Calculated properties

r²SCAN run on Al1 Mg1 Pd2 Sr2 in No. 72 finished: imaginary part of the interband dielectric function at 0.5 eV = 64, imaginary part of the interband dielectric function at 0.75 eV = 36, imaginary part of the interband dielectric function at 1 eV = 31, imaginary part of the interband dielectric function at 1.25 eV = 27, imaginary part of the interband dielectric function at 1.5 eV = 19, imaginary part of the interband dielectric function at 2 eV = 9.6
r2SCAN+rVV10 run on C10H10N2S6 in P-1 finished: mean net atomic charge of C from Bader analysis = 0.04 e, mean net atomic charge of H from Bader analysis = 0.05 e, mean net atomic charge of N from Bader analysis = -1.28 e, mean net atomic charge of S from Bader analysis = 0.29 e
r²SCAN run on Mg3In in P63/mmc finished: bare plasma frequency ωpl = 6.80 eV, √⟨v_F²⟩ = 9.55 ×10⁵ m/s, ρλ = 10.9 ×10⁻¹⁶ Ω m², lowest free-carrier plasma energy = 6.79 eV, maximum Drude plasma frequency = 6.82 eV, electrical resistivity times electron mean free path (ρ·λ) for transport along the best axis = 10.8 ×10⁻¹⁶ Ω m²
r²SCAN run on Ca2 Ga3 Sn1 in No. 8 finished: single-crystal elastic constant C46 = -7.6 GPa
r²SCAN run on In1 Rh2 Zr1 in No. 225 finished: g(EF) = 0.72 per eV per atom
r²SCAN run on As3 S1 Sc8 Se4 in No. 166 finished: magnitude of CQ(S) = 0.670 MHz, highest S NQR frequency = 0.335 MHz
r2SCAN+rVV10 run on K2 Pa1 S4 Sr1 in No. 10 finished: electron mass 3° off the [101] direction = 4.6 mₑ, electron m* (∥ b) = 4.7 mₑ, me* along [10−1] = 21 mₑ
r²SCAN run on Ga3 Zn1 in No. 123 finished: mean atomic volume = 17.4 Å³/atom
r2SCAN shifted to the HSE06 gap run on Bi2 Li1 Na3 O6 in No. 12 finished: calculated absorption onset relative to the band gap = 0.04 eV, direct absorption edge (α = 10 μm⁻¹) = 0.92 eV, α_dir(589 nm) = 0.077 per μm, maximum theoretical PV efficiency for a 0.5-micrometer-thick absorber (direct absorption only) = 18.6 %
r²SCAN run on Sn2 Ta1 in No. 70 finished: mean Bader atomic volume of tantalum = 17.4 Å3, mean Bader atomic volume of tin = 24.8 Å3
r²SCAN run on calcium arsenate in No. 12 finished: mean Bader atomic volume of calcium = 12.0 Å3, mean Bader atomic volume of arsenic = 7.6 Å3, mean Bader atomic volume of oxygen = 15.6 Å3
r²SCAN run on Pd1 Pt1 Sn4 in No. 123 (remark: metallic, and in good metals electrons carry most of the heat) finished: electronic part of the thermal conductivity at 300 K derived from the electrical resistivity via the W–F law = 59 W/mK, bulk-to-shear modulus ratio = 3.68, speed of longitudinal sound waves = 3.76 km/s, S-wave velocity VS = 1.68 km/s, Debye-averaged speed of sound = 1.90 km/s, Debye temperature (ΘD) = 200 K, amorphous limit of the lattice thermal conductivity = 0.50 W/mK
r2SCAN+rVV10 run on Ba1 Bi2 Cd1 in No. 139 finished: incompressibility = 36 GPa
r2SCAN shifted to the HSE06 gap run on Ca2SnIrO6 in P21/c finished: RI at 589 nm (5° from the c axis) = 0.85, index of refraction along b at a wavelength of 589 nm = 1.14, principal refractive index at 589 nm (axis close to the bc-plane normal) = 2.26
r2SCAN+rVV10 run on CsGd2CuS4 in Cmcm finished: mean atomic volume = 24.4 Å³/atom
r²SCAN run on La8Cu3O16 in P-1 finished: energy above the ground-state hull = 45 meV per atom, cohesive energy = 6.19 eV per atom, mass per unit volume = 7.02 g/cm3
HSE06 run on Mg2 O6 Ta1 V1 in No. 146 finished: calculated energy gap = 3.14 eV
r²SCAN run on K2SiO3 in Cmce finished: energy separation ΔE to the next valence band = 0.00 eV
r²SCAN run on Cu3 Pd2 Zn3 in No. 47 (remark: metallic, and in good metals electrons carry most of the heat) finished: bulk-to-shear modulus ratio = 2.95, speed of longitudinal sound waves = 4.81 km/s, S-wave velocity VS = 2.33 km/s, Debye-averaged speed of sound = 2.61 km/s, Debye temperature (ΘD) = 331 K, amorphous limit of the lattice thermal conductivity = 0.95 W/mK
r2SCAN + spin-orbit coupling run on I4 Nb4 O1 Te9 in No. 15 finished: spin-orbit-induced spin splitting in the valence band = 0.00 meV, α (VB spin splitting) = 0.00 eV Å, spin splitting of the conduction band = 0.00 meV, spin-splitting coefficient α for conduction electrons = 0.00 eV Å
r²SCAN run on Ba1 Ca2 Pt1 Y1 in No. 123 finished: magnitude of CQ(Ca) = 5.77 MHz, highest Ca NQR frequency = 1.24 MHz, Vzz(Y) = -10.1 ×10²¹ V/m², Y quadrupolar asymmetry parameter ηQ = 0.00
r2SCAN + spin-orbit coupling run on Ca1 F6 Hg1 K2 in No. 14 finished: spin-orbit-induced spin splitting in the valence band = 0.00 meV, α (VB spin splitting) = 0.00 eV Å, spin splitting of the conduction band = 0.00 meV, spin-splitting coefficient α for conduction electrons = 0.00 eV Å
r²SCAN run on hafnium tetrafluoride in No. 84 finished: hole effective mass in the ab plane = 2.9 mₑ
r2SCAN+rVV10 run on C6H14N8O4S2 in No. 15 finished: Vzz(S) = 21.2 ×10²¹ V/m², S quadrupolar asymmetry parameter ηQ = 0.59, magnitude of CQ(S) = 35.6 MHz, highest S NQR frequency = 18.8 MHz